compound & symmetry & case & functional & remark & isotropic component of the aluminum-27 hyperfine interaction [MHz] & axial part b of the aluminum-27 hyperfine interaction (A∥ = A_iso + 2b) [MHz] \\
\hline
wurtzite AlN & P63mc & interstitial C, charge 0, spin 1, about Cs symmetry, nucleus: Al with 4 N at 1.92 to 1.96 Å, 2.49 Å from the atom with the most spin & PBEsol on HSE06 geometries & the ground state is unsure; the isotropic part lacks core polarization & -0.25 & 1.75 \\
sapphire (Al2O3) & - & iron at the aluminum position, charge 0, spin 5/2, about C3 symmetry, nucleus: Al with 6 O at 1.85 to 1.98 Å, 3.47 Å from the atom with the most spin, mean of 3 alike & PBEsol on HSE06 geometries & the isotropic part lacks core polarization & 1.69 & 0.63 \\